First-principles data

| formula | method | remark | relative energy of substitutional Ag, referenced to the most stable Ag state there [eV] | energy of the Ag–vacancy complex on Cu sites above the most stable Ag configuration there [eV] |
|---|---|---|---|---|
| migration of Ag atoms through the bulk copper lattice | RPBE+D4 | the same calculation in r2SCAN missed its lab check | 0.00 | 1.54 |